ordered Sn$_{0.25}$Ge$_{0.75}$ (Cm, monoclinic) | PBEsol | electronic DOS in a window of about ±0.4 eV centered on the Fermi energy: 0.090 states/eV per atom
SnCa$_{3}$Te$_{4}$ (Pm$\bar{3}$m, cubic) | SG4 (remark: doubtful: the cell and its end members may not have kept one structure) | energy of mixing ΔE$_{mix}$ (reference states: SnTe and CaTe, both in space group Fm$\bar{3}$m): 20.02 meV/atom